Simulation summary

Compound	Space group	System	Theory	Remark	Result
MgSiN2 (magnesium silicon nitride)	R3m	+3% biaxial strain in (0001), no Poisson relaxation	SevenNet-0 (machine-learned potential)	-	ΔE vs. the undeformed cell 21.94 meV atom⁻¹; mean biaxial stress (tension positive) 10.01 GPa
Sc2InN3	C2/m	+1.6% biaxial strain in the (001) plane	PET-OMAD-S (machine-learned potential)	-	ΔE vs. the undeformed cell 6.782 meV atom⁻¹; mean biaxial stress (tension positive) 5.669 GPa
WNb2Ta2C5	R-3m	-1% (0001) biaxial strain	r²SCAN	-	ΔE vs. the undeformed cell 4.392 meV atom⁻¹; mean biaxial stress (tension positive) -6.217 GPa
RhPtO4	Cmmm	-0.75% uniaxial strain along [010]	PBEsol	-	ΔE vs. the undeformed cell 0.880 meV atom⁻¹; uniaxial stress (tension positive) -3.111 GPa
lonsdaleite elemental silicon	-	+2.4% strain along the [0001] axis, no transverse cell relaxation	modified Tersoff (force field)	-	ΔE vs. the undeformed cell 7.239 meV atom⁻¹; uniaxial stress (tension positive) 4.736 GPa
Zn2HfSnN4	Pc	+1.5% uniaxial strain along [010]	PBEsol	doubtful: it includes the strain energy of another functional's geometry	ΔE vs. the undeformed cell 3.867 meV atom⁻¹
BiScNa2Sb	P4/nmm	+2.4% (001) biaxial strain	PET-OMat-S (machine-learned potential)	-	ΔE vs. the undeformed cell 10.56 meV atom⁻¹; mean biaxial stress (tension positive) 2.039 GPa
ZnAl2O4 spinel	Fd-3m	+3% biaxial strain in the (001) plane, other dimensions held	revPBE	-	ΔE vs. the undeformed cell 20.20 meV atom⁻¹; mean biaxial stress (tension positive) 10.07 GPa
ordered Ta0.5Nb0.5P2	Cm	+1.5% strain along the [100] axis, no transverse cell relaxation	PBE	-	ΔE vs. the undeformed cell 4.061 meV atom⁻¹; uniaxial stress (tension positive) 5.446 GPa
ordered HgS0.5Se0.5	Cm	+1.2% (001) biaxial strain	PET-OMAD-S (machine-learned potential)	-	ΔE vs. the undeformed cell 1.479 meV atom⁻¹; mean biaxial stress (tension positive) 0.710 GPa
In6P5As	C222	-1.6% (001) biaxial strain	LDA	-	ΔE vs. the undeformed cell 3.814 meV atom⁻¹; mean biaxial stress (tension positive) -1.533 GPa
Ta5Zr2C7	C2/m	-1.6% [001] uniaxial strain	MACE-MPA-0 (machine-learned potential)	-	ΔE vs. the undeformed cell 5.562 meV atom⁻¹; uniaxial stress (tension positive) -9.677 GPa
Ba2Si (dibarium silicide)	Fm-3m	-1.5% (001) biaxial strain	rSCAN	-	ΔE vs. the undeformed cell 3.512 meV atom⁻¹; mean biaxial stress (tension positive) -0.872 GPa
Y5Sb3	P63/mcm	+2% [1-100] uniaxial strain	PET-MAD-S 1.6 (machine-learned potential)	-	ΔE vs. the undeformed cell 3.647 meV atom⁻¹; uniaxial stress (tension positive) 2.125 GPa
Ga2InN3	P3m1	+2% (0001) biaxial strain	PBEsol	-	ΔE vs. the undeformed cell 9.326 meV atom⁻¹; mean biaxial stress (tension positive) 6.203 GPa
SnSi4	Cm	-1% biaxial strain in the (010) plane	WC	-	ΔE vs. the undeformed cell 2.463 meV atom⁻¹; mean biaxial stress (tension positive) -1.752 GPa
AlCoRuNb	P4mm	-1% [001] uniaxial strain	SevenNet-0 (machine-learned potential)	doubtful: it relaxed to a cell whose proportions differ from the given one's by over 8%	ΔE vs. the undeformed cell 0.302 meV atom⁻¹; uniaxial stress (tension positive) -0.688 GPa
Ti2CaBaO6	P4mm	+2% strain along the [110] axis, no transverse cell relaxation	rigid-ion Morse (force field)	doubtful: it relaxed to a cell whose proportions differ from the given one's by over 8%	ΔE vs. the undeformed cell 4.654 meV atom⁻¹; uniaxial stress (tension positive) 6.014 GPa
ordered Mg0.4Zn0.6O	Imm2	+1% biaxial strain in (001), no Poisson relaxation	MACE-MPA-0 (machine-learned potential)	-	ΔE vs. the undeformed cell 1.982 meV atom⁻¹; mean biaxial stress (tension positive) 2.509 GPa
Ge2SeTe	Cm	+0.75% uniaxial strain along [010]	r²SCAN	-	ΔE vs. the undeformed cell 0.304 meV atom⁻¹; uniaxial stress (tension positive) 0.495 GPa
As (arsenic)	-	sheet, in-plane uniaxial ε = +1%, ⊥ shortest lattice translation	LDA	-	ΔE vs. the undeformed cell 0.151 meV atom⁻¹; σ_2D (uniaxial, tensile positive) 0.145 N/m
PbSi5C6	P3m1	+1.6% biaxial strain in (10-10), no Poisson relaxation	GFN1-xTB (tight binding)	-	ΔE vs. the undeformed cell 8.545 meV atom⁻¹; mean biaxial stress (tension positive) 6.803 GPa
B2 ruthenium monoaluminide	Pm-3m	+3% biaxial strain in (001), no Poisson relaxation	CHGNet 0.3.0 (machine-learned potential)	-	ΔE vs. the undeformed cell 29.50 meV atom⁻¹; mean biaxial stress (tension positive) 10.90 GPa
In3GaTe4	I422	-2.4% uniaxial strain along [001]	PBE	-	ΔE vs. the undeformed cell 3.051 meV atom⁻¹; uniaxial stress (tension positive) -1.203 GPa
AgBa2Sb	Fm-3m	+3% (001) biaxial strain	PBE+D3	doubtful	ΔE vs. the undeformed cell 14.07 meV atom⁻¹; mean biaxial stress (tension positive) 2.189 GPa
Pb2ZrTiO6 (lead zirconate titanate 50/50)	I4mm	-2% (100) biaxial strain	PET-OMAD-S (machine-learned potential)	-	ΔE vs. the undeformed cell 7.020 meV atom⁻¹; mean biaxial stress (tension positive) -4.413 GPa
In3GaSe3S	P3m1	+2.4% uniaxial strain along [11-20]	PBE+D3(BJ)	-	ΔE vs. the undeformed cell 2.872 meV atom⁻¹; uniaxial stress (tension positive) 1.398 GPa
CuNiCoMo	I-4m2	under +1.5% shear between [110] and [001]	EAM (force field)	-	ΔE vs. the undeformed cell 0.631 meV atom⁻¹; shear component of the stress tensor 1.094 GPa
GaInSTe	Pm	+1.6% (001) biaxial strain	PBE	-	ΔE vs. the undeformed cell 1.547 meV atom⁻¹; mean biaxial stress (tension positive) 0.592 GPa
ordered W0.75Mo0.25C	Amm2	+2.25% strain along the [100] axis, no transverse cell relaxation	MACE-MPA-0 (machine-learned potential)	-	ΔE vs. the undeformed cell 11.59 meV atom⁻¹; uniaxial stress (tension positive) 15.68 GPa
α-trisilicon tetranitride	P31c	+2.4% (11-20) biaxial strain	PET-MAD-S 1.6+D3(BJ) (machine-learned potential)	-	ΔE vs. the undeformed cell 17.08 meV atom⁻¹; mean biaxial stress (tension positive) 10.79 GPa
ZnHgSeTe	P3m1	+1.5% (11-20) biaxial strain	PBEsol	-	ΔE vs. the undeformed cell 3.092 meV atom⁻¹; mean biaxial stress (tension positive) 1.227 GPa